formula; symmetry; functional; result
CsK2As7P4; P-1, no. 2; HSE06 with spin-orbit coupling; "E_g,dir − E_g (HSE06+SOC) 0.15 eV; E_g(HSE06) − E_g(HSE06+SOC) 0.00 eV"
Ca7Mg6Si14; P6/mmm; r²SCAN; "calculated density 2.25 g/cc; signed distance to the hull of all other phases (positive above) 51 meV per atom; atomisation energy per atom 3.69 eV atom⁻¹; DOS at the Fermi level 0.14 per eV per atom"
CsNi2In9; P6/mmm, no. 191; r²SCAN; formation energy from the elements -0.2 eV atom⁻¹
NiBi6Br; Cm, no. 8; r²SCAN+rVV10; volume per atom 31 A^3/atom
PtAuAl4; R-3m, no. 166; r²SCAN; formation energy from the elements -0.7 eV atom⁻¹
ScTh2TaO8; P2, no. 3; r²SCAN; calculated bandgap energy 4.3 eV
Ba4AlGe3; Pmm2, no. 25; r²SCAN; "calculated density 4.81 g/cc; atomisation energy per atom 3.53 eV atom⁻¹"
CdSnO3; Pnma; r²SCAN; volume per atom 12 A^3/atom
SrNiCuAs2; I-4m2, no. 119; r²SCAN; volume per atom 18 A^3/atom
GaICl4; C2/c, no. 15; r²SCAN+D4; volume per atom 32 A^3/atom
MgGe2Se2; P-3m1; HSE; calculated smallest direct band-gap energy E_g,dir 0.60 eV
Bi2MgTe4; R-3m, no. 166; r²SCAN+rVV10; "calculated density 6.94 g/cc; signed distance to the hull of all other phases (positive above) 9 meV per atom; atomisation energy per atom 2.89 eV atom⁻¹"